Calculated properties

| compound | space group | system | functional | remark | work function [eV] |
|---|---|---|---|---|---|
| tetragonal IrLaSi3 (1 0 0) surface | I4mm | 6.4 Å thick | PBEsol+SOC | - | 4.05 |
| ordered PtGe0.5Si0.5 | - | (100)-oriented film, t_film ≈ 10 Å, surface ∥ parent {110}_tet, Sn replacing the outermost Ge | GGA-PBEsol | doubtful | 4.34 |
| orthorhombic ReMoS2Te2 (1 1 0) surface | Imm2 | 15.3 Å thick | rev-vdW-DF2 | - | 4.35 |
| ordered NiGe0.5Si0.5 | - | (100)-oriented film, ~9 Å thick | GGA-PBEsol | - | 4.68 |